When the (110) facet of cubic TiIrZn2 [F-43m, cubic] (slab thickness = 10.8 Å) is calculated with DFT (PBEsol) (remark: doubtful: the cell's symmetry or starting geometry may have kept it from a lower structure), the electronic density of states near the Fermi level (within about 0.2 eV) is 0.743 states/eV per atom.

We ran r2SCAN meta-GGA on the (110) surface of Ta2MoGa [P4/mmm] (4.7 Å film) and found that its electronic density of states near the Fermi level (within about 0.2 eV) is 0.807 states/eV per atom.

When the (111) facet of cubic Sc6Sn2N [Fm-3m, cubic] (slab thickness = 15.4 Å) is calculated with HSE12, the electronic density of states near the Fermi level (within about 0.2 eV) is 0.750 states/eV per atom.

When the (10-10) facet of hexagonal FeB2 (iron diboride) [P6_3/mmc, hexagonal] (slab thickness = 9.6 Å) is calculated with DFT (PBEsol), the electronic density of states near the Fermi level (within about 0.2 eV) is 0.402 states/eV per atom, the spin polarisation in the vicinity of the Fermi level is -8.12 % and the maximum site-projected spin moment is 0.796 Bohr magnetons.